Q: What does DFT-r2SCAN give for TiCuB (Cmcm) ((001) biaxial strain, ε = -1.5%)?
A: The lowest ω$_{opt}$(Γ) (< 0 if imaginary) is 190.1 cm^-1.

Q: What does DFT-r2SCAN give for CsRbLi4I6 (C2/m)?
A: The conduction-band effective mass is 0.33 m_e.

Task: estimate the DFT-HSE06 result for W$_{8}$NbMo (P$\bar{1}$) ((001) biaxial strain, ε = -1.5%) (remark: doubtful).
Answer: DOS within ~0.2 eV of E$_{F}$ 0.340 states/eV per atom

Task: estimate the DFT-r2SCAN result for Ti3TaNb2W3Al3 (Imm2) (-1% biaxial strain in the (001) plane) (remark: without LO-TO splitting).
Answer: top zone-centre optical mode 347 cm^-1

Task: estimate the DFT (LDA) result for L10 CrPt (P4/mmm).
Answer: DOS within ~0.4 eV of E$_{F}$ 0.969 states/eV per atom and maximum local spin moment 1.433 μB
In experiments on CrPt (CuAuI type, P4/mmm), the ordered moment is 2.24 μB (for Cr, 300 K, atomically ordered).

Task: estimate the DFT-r2SCAN result for PtAu$_{3}$ (P4/mmm) (at the lattice parameters of NiAu$_{3}$).
Answer: avg. NN distance r$_{NN}$ 2.756 Å and mean distance between the platinum site and the 12 closest atoms 2.805 Å

Q: What does DFT-r2SCAN give for V$_{4}$NbB$_{4}$ (I4/m)?
A: The cell volume per atom is 11.1 Å³/atom.

Task: estimate the DFT (LDA) result for LaSiAl$_{3}$ (I4mm).
Answer: calculated band gap 0.00 eV

Q: What does PET-OMat-S (machine-learned potential) give for Hg$_{4}$Zn$_{4}$S$_{7}$Se (P3m1)?
A: The cell volume per atom is 23.8 Å³/atom.

Q: What does rev-vdW-DF2 give for Ca3SeTe2 (Immm)?
A: The lowest ω$_{opt}$(Γ) (< 0 if imaginary) is 77.40 cm^-1.

Task: estimate the DFT-PBEsol result for BaPtWO$_{6}$ (P312).
Answer: lowest ω$_{opt}$(Γ) (< 0 if imaginary) 80.53 cm^-1, ε$_{∞}$ (isotropic average) 5.172, isotropically averaged refractive index n(λ → ∞) 2.274 and optical birefringence (extraordinary minus ordinary) -0.557

Q: What does DFT-r2SCAN give for CsCdSb (P4/nmm) (remark: without LO-TO splitting)?
A: The top zone-centre optical mode is 138 cm^-1.